Computed values

We ran PET-OMat-S (machine-learned potential) on Ac4SeS3Br4 (I-42m) and found that its G_VRH is 12.90 GPa, its Hill Young's modulus EH is 35.26 GPa, its highest Γ-point phonon frequency of the simulation cell is 261.3 1/cm, its mixing energy relative to AcSBr and AcSeBr in the P4/nmm structure is 4.243 meV per atom, its Poisson's ratio from the Hill-averaged bulk and shear moduli is 0.367 and its longitudinal acoustic velocity (polycrystalline average) is 3.224 km s⁻¹.
We ran SevenNet-l3i5 (machine-learned potential) on NaLaSn2O6 (R3) (remark: doubtful: the cell is unstable against strain in DFT) and found that its G_VRH is 54.44 GPa, its Hill Young's modulus EH is 142.4 GPa, its c11 is 241.9 GPa, its c12 is 111.4 GPa, its c13 is 73.03 GPa and its c33 is 155.8 GPa.